| formula | functional | separation between the metal and substrate slabs [Å] |
|---|---|---|
| Nb(110) on top of YF3(111) | r2SCAN+rVV10 | 2.06 |
| Ni(001) on top of CaO(001) | r2SCAN+rVV10 | 2.35 |